Simulation summary

r2SCAN+U predicts that Np$_{2}$ScBa$_{3}$O$_{9}$ [Cm] has a d$_{NN}$(Np–O) of 2.08 angstrom, a d$_{NN}$(Sc–O) of 2.08 angstrom and a d$_{NN}$(Ba–O) of 2.81 angstrom.